First-principles data

Task: estimate the DD-PBE0 on HSE06 geometries result for Al on Si's site next to interstitial H in alpha-quartz SiO2 [P3221] (charge +1, spin 1/2, about C1 symmetry, nucleus: H with 1 O at 0.98 Å, part of the defect, 3.33 Å from the atom with the most spin) (remark: HSE06, which gave the structure, may spread the hole too far).
Answer: isotropic ¹H hyperfine coupling a 0.08 MHz, axial ¹H hyperfine coupling b (A∥ = a + 2b) 1.62 MHz and net spin on the atom (in its Voronoi cell) -0.001 electrons